## RePt8 [I4/mmm]
HSE06 hybrid DFT results
E_form: -0.07 eV per atom

## Mo2O2Br7Cl [P1]
DFT-LDA results
remark: doubtful: it includes the strain energy of another functional's geometry
E_form: -1.18 eV per atom

## Mg4NbS3O2 [Cm]
r2SCAN meta-GGA results
E_form: -1.65 eV per atom

## Rb4MgP2 [R-3m]
PET-MAD-S 1.6 (machine-learned potential) results
E_form: -0.44 eV per atom

## Mg2Cd2Zn2Se5S [C2]
DFT-LDA results
remark: doubtful: it includes the strain energy of another functional's geometry
E_form: -0.83 eV per atom

## Be2Pb3S3Se2 [R-3m]
DFT-LDA results
remark: doubtful: it includes the strain energy of another functional's geometry
E_form: -0.42 eV per atom

## Ta2PtCu3 [R-3m]
BEEF-vdW results
remark: doubtful: it includes the strain energy of another functional's geometry
E_form: 0.00 eV per atom

## In4TeSe2S [Cm]
r2SCAN+rVV10 results
E_form: -0.61 eV per atom

## InGa3As2Sb2 [Pm]
DFT (PBEsol) results
E_form: -0.16 eV per atom

## SrCO3 [R3m]
MACE-MPA-0 (machine-learned potential) results
E_form: -2.44 eV per atom
expt.: SrCO3 (Pnma): formation enthalpy = -1218.4 kJ/mol, or -2.5255 eV/atom (298 K)

## Al3N2P [P31m]
r2SCAN meta-GGA results
E_form: -1.07 eV per atom

## Pd5ZnAs [P4/mmm]
DFT-LDA results
E_form: -0.38 eV per atom